Within r²SCAN molecular dynamics, one impact of a neutral 25 eV Ar atom on OH/Si(111) at full coverage, one OH per surface Si atom (incidence along the normal, b = 0.70 Å to H at height 2.1 Å above the top and b = 0.18 Å to O at height 1.7 Å above the top, aimed 0.1 Å from the highest Si atom, slab at 0 K, depths referenced to the host's highest atom, positive below, negative above) (remark: one trajectory, not a mean) is found to have a depth of the projectile (at 1.2 fs) of -5.02 Å, a depth of the projectile (at 7.1 fs) of -4.37 Å, a depth of the projectile (at 13 fs) of -3.72 Å, a depth of the projectile (at 20.3 fs) of -3.05 Å, a depth of the projectile (at 21.4 fs) of -2.97 Å and a depth of the projectile (at 44.6 fs) of -2.59 Å.

One impact of a neutral 50 eV Ar atom on bare TiN(100) (incident along the normal, aimed at a point 0.1 Å from the middle of the widest gap between the top atoms, on a line that passes 1.40 Å from N at the top and 1.58 Å from N at the top, slab at 0 K, depths below the host's highest atom, negative above it) was studied in r²SCAN molecular dynamics (remark: one trajectory, not a mean), where its depth of the projectile (at 0.8 fs) equals -3.82 Å, its depth of the projectile (at 5 fs) equals -3.17 Å, its depth of the projectile (at 9.2 fs) equals -2.52 Å, its depth of the projectile (at 13.4 fs) equals -1.87 Å, its depth of the projectile (at 17.8 fs) equals -1.23 Å and its depth of the projectile (at 22.8 fs) equals -0.59 Å.